Within DFT-PBEsol, CaTiO₃ perovskite ((001) film clamped to the lattice of SrRuO3, space group Pmn21, pseudocubic axes a ≤ b) (remark: the same calculation in r2SCAN+rVV10 missed its lab check; the cell is polar, so this may be a frozen ferroelectric's response; r2SCAN+rVV10 missed a lab check of how strain shifts anatase's soft mode) is found to have an a-axis soft-mode frequency of 165 cm^-1, a polar soft-mode frequency ωSM along b of 165 cm^-1, a soft phonon frequency for polarization along c of 148 cm^-1, a ratio of the soft-mode dielectric strength to the ionic permittivity along a of 0.12, a soft-mode share of the b-axis lattice permittivity of 0.12 and a ratio of the soft-mode dielectric strength to the ionic permittivity along c of 0.25.
Within DFT (LDA), perovskite SrSnO3 ((111) film at 0% biaxial strain, space group Pnma, pseudocubic axes a ≤ b ≤ c) (remark: the same calculation in r2SCAN+rVV10 missed its lab check; r2SCAN+rVV10 missed a lab check of how strain shifts anatase's soft mode) is found to have an a-axis soft-mode frequency of 147 cm^-1, a polar soft-mode frequency ωSM along b of 158 cm^-1, a soft phonon frequency for polarization along c of 158 cm^-1, a ratio of the soft-mode dielectric strength to the ionic permittivity along a of 0.30, a soft-mode share of the b-axis lattice permittivity of 0.11 and a ratio of the soft-mode dielectric strength to the ionic permittivity along c of 0.11.
rutile TiO2 with 2 Zn for Ti and 2 O vacancies in 8 formula units (lowest arrangement found, stress-free, space group P1, the ideal rutile cell's axes a ≤ b) was studied in r²SCAN+rVV10 (remark: this method missed its lab check; the rutile cell is probably only metastable; the cell is polar, so this may be a frozen ferroelectric's response; undoped rutile TiO2 comes out much too soft), where its a-axis soft-mode frequency equals 107 cm^-1, its polar soft-mode frequency ωSM along b equals 153 cm^-1, its soft phonon frequency for polarization along c equals 391 cm^-1, its ratio of the soft-mode dielectric strength to the ionic permittivity along a equals 0.10, its soft-mode share of the b-axis lattice permittivity equals 0.15 and its ratio of the soft-mode dielectric strength to the ionic permittivity along c equals 0.20.
anatase-type TiO₂ with Ti-site co-doping by 1 Pb and 2 Ta per 8 formula units (most stable configuration found, fully relaxed cell, P2 symmetry, ideal anatase axes with a ≤ b) was studied in r²SCAN+rVV10 (remark: this method missed its lab check; functionals disagree on how polar it is), where its a-axis soft-mode frequency equals 115 cm^-1, its polar soft-mode frequency ωSM along b equals 115 cm^-1, its soft phonon frequency for polarization along c equals 254 cm^-1, its ratio of the soft-mode dielectric strength to the ionic permittivity along a equals 0.10, its soft-mode share of the b-axis lattice permittivity equals 0.10 and its ratio of the soft-mode dielectric strength to the ionic permittivity along c equals 0.32.